## Ba2TiS4 (barium titanium sulfide) (Pnma), Ho_Ba center, 4c position, (x, y, z) = (0.02, 0.25, 0.17)
r²SCAN+rVV10 with HSE06 band edges results
remark: further charges may be stable; 4f levels left out
charge-state transition level (+1/0) referenced to the VBM: 2.48 eV
charge-state transition level (+1/0) under the CBM: 0.48 eV